DFT results

- Au₃GaSe₄Zn (Pm): r2SCAN+rVV10 net spin moment 0.00 Bohr magnetons per atom